Simulation summary

formula	space group	functional	density of states N(E) averaged over approximately EF ± 0.4 eV [states/eV per atom]
rhombohedral Ga2GeSe	R3m	PBE+D3(BJ)	0.160